According to r²SCAN+rVV10, Ga2Au4Na (No. 14) has a shear elastic modulus of 28 GPa and an elastic modulus (E) of 76 GPa.